According to r2SCAN, ruthenium monosilicide (Pm-3m) (under [111] uniaxial tensile stress) (remark: past the first instability in r2SCAN) has a length of the most stretched Ru–Si bond at 25% tensile strain of 3.154 Å, a length of the most stretched Ru–Si bond at 27.5% tensile strain of 3.217 Å, a length of the most stretched Ru–Si bond at 30% tensile strain of 3.280 Å and a length of the most stretched Ru–Si bond at 32.5% tensile strain of 3.343 Å.